Calculated properties

Task: estimate the r2SCAN+rVV10 on r2SCAN geometries result for interstitial Ca in amorphous In2O3 (defect charge +2, EF at mid-gap, mean over cells (lowest-energy site in each)) (remark: not checked against measurements; a learned potential made the glass).
Answer: solution energy (against bulk Ca) -5.93 eV and solution energy (against a free Ca atom) -8.17 eV

Task: estimate the r2SCAN+rVV10 result for the band of the skeletal bend at Mo bonded to Cl and three O (mixed with the skeletal bend at In bonded to six O; In-O stretch of O bonded to In and Mo; 2 modes per cell) at the reacting site after the step O-H* + MoO2Cl2 → O-MoO2Cl* + HCl on hydroxylated bixbyite In2O3(111) slab carrying 3.4 bridge-bonded OH per nm² (cell area 1.8 nm²) (remark: such values missed their lab check in r2SCAN+rVV10; the product may have lower forms).
Answer: harmonic wavenumber (intensity-weighted mean) 336 cm-1 and harmonic wavenumber with D in place of H 336 cm-1

Q: What does PBEsol ΔSCF on r2SCAN+rVV10 geometries give for a C atom (in C12H14O3Y; bonded to H, O and 2 C) of the adsorbed product of the step O-Y(MeCp)2* + O3 → O-Y(MeCp)(MeCpO3)* (earlier: Y(MeCp)3 binds at O-H and loses MeCp as MeCpH) on α-cristobalite SiO2(101) with 4.9 single silanols per nm² (coverage 0.61 per nm²) (remark: its lab check passed, but had no case like this; the product may have lower forms)?
A: The core-level C 1s binding energy (from the vacuum level of the adsorbate-free surface, calibrated to one measured line) is 291.66 eV.

Task: estimate the r2SCAN+rVV10 result for freestanding monolayer h-BN with Nb substituted at the N site (remark: the same atoms are lower as another defect; such values missed their lab check).
Answer: transition level above valence band (+1/0) 1.20 eV, transition level relative to the vacuum level (+1/0) -4.84 eV, transition level above valence band (0/-1) 3.74 eV and transition level relative to the vacuum level (0/-1) -2.30 eV

Q: What does DD-PBE0 on HSE06 geometries give for Ge on Ga's site next to Mn on Ga's site in wurtzite GaN in P63mc (charge 0, spin 5/2, about C1 symmetry, nucleus: Ga with 4 N at 1.91 to 1.96 Å, 3.17 Å from the atom with the most spin) (remark: the isotropic part lacks core polarization)?
A: The isotropic ⁶⁹Ga hyperfine coupling a is 9.37 MHz and the axial ⁶⁹Ga hyperfine coupling b (A∥ = a + 2b) is 0.61 MHz.

Q: What does r2SCAN-D4//ωB97X-D3(BJ) give for the ligand-exchange pathway from HfF4 + In(CH3)3 to Hf(CH3)F3 + In(CH3)2F in the gas phase (remark: not checked against measurements)?
A: The reaction enthalpy at 298 K is 89.5 kJ/mol.

Task: estimate the r2SCAN+rVV10 result for the band of the symmetric Ge-B stretch of BH2 bonded to two Ge (one mode per cell) at the reacting site after the step B2H6(g) → BH3* + BH3(g) (at two bonded surface atoms (bare Ge and bare Ge)) on otherwise H-covered Ge(110) (1.4 nm² cell) (remark: the product may have lower forms).
Answer: mean length of the stretching bonds 2.196 Å and Cartesian force constant between the bond's two atoms (along the bond) 4.6 eV/Å²

Task: estimate the ωB97M-V on a saddle from the learned potential OrbMol-v2 result for the gas-phase ligand exchange PtH(CH3)(CO)2 + SiH4 → PtH2(CO)2 + SiH3CH3 (remark: not checked against measurements; DFT didn't confirm this saddle).
Answer: transition-state electronic energy relative to the separated reactants (singlet path, step 2 of 2) 111.4 kJ/mol

Q: What does HSE06 ΔSCF on r2SCAN+rVV10 geometries give for a surface O atom (bonded to 2 Hf, and to Hf of the adsorbate; 0.1 Å below the adsorbate-free surface's top heavy atom; O-Hf 2.13 to 2.15 Å, O-adsorbate Hf 2.00 Å) beside the adsorbed product of the step O-H* + O-Hf(NMe2)3* → (O)2Hf(NMe2)2* + HNMe2 (earlier: Hf(NMe2)4 binds at O-H and loses NMe2 as HNMe2) on OH-terminated m-HfO2(001) (7.6 bridging OH nm⁻²) (adsorbate coverage of 0.95 per nm²) (remark: its lab check passed, but had no case like this; the product may have lower forms)?
A: The core-level O 1s binding energy (from the vacuum level of the adsorbate-free surface, calibrated to one measured line) is 535.89 eV and the core-level O 1s binding-energy shift (relative to the substrate's own line) is 0.58 eV.

Q: What does r2SCAN give for a Zn atom (bonded to 4 O; 2.51 Å from the defect) at interstitial H (charge +1; as a hydroxyl; nearest metals Zn at 2.5 Å, Zn at 2.5 Å, Zn at 2.5 Å, Zn at 2.6 Å and Zn at 2.8 Å) in amorphous oxide with a metal composition of In:Ga:Zn = 5:1:6 (remark: not checked against measurements; a learned potential made the glass; includes a lasting rearrangement of the glass; without the cell's charged background, about 0.2 eV higher per unit of positive charge; with the core hole its sign may differ)?
A: The initial-state Zn 1s binding-energy shift (relative to its element's mean in the defect-free film) is -0.22 eV and the initial-state Zn 1s binding-energy shift (relative to the same atom without the defect) is 0.16 eV.

Task: estimate the PBEsol result for the band of the antisymmetric C-H stretch of CH3 bonded to C (12 modes per cell) at the reacting site after the step Si-H* + Mo(NtBu)2(NMe2)2 → Si-Mo(NtBu)2(NMe2)* + HNMe2 on Si(100)-(2×1) with the dangling bond of each dimer atom saturated by H (cell area 1.2 nm²) (remark: the product may have lower forms).
Answer: mean length of the stretching bonds 1.103 Å

Q: What does harmonic transition-state theory on optB88-vdW//rev-vdW-DF2 give for the reaction Hf(MeCp)2(NH2)* → Hf(MeCp)2* + NH2* on Hf/N-terminated HfN(100) (remark: the same calculation in rev-vdW-DF2 missed its lab check on barriers)?
A: The log10 of the forward rate constant in s⁻¹ (200 °C) is 3.7, the log10 of the forward rate constant in s⁻¹ (300 °C) is 5.5, the log10 of the forward rate constant in s⁻¹ (400 °C) is 6.7 and the log10 of the backward rate constant in s⁻¹ (300 °C, per site at unit coverages) is 8.7.